1. Ti4Si3C (space group Pm-3m, No. 221): LDA (VWN) (remark: doubtful: it includes the strain energy of another functional's geometry) excess enthalpy over a mechanical mixture of Fm-3m TiC and Fm-3m TiSi 300.9 meV per atom